PBEsol gives w-BN (11-20) (P6<sub>3</sub>mc, No. 186) (5.1-Å-thick slab) an ionization energy of 6.62 eV.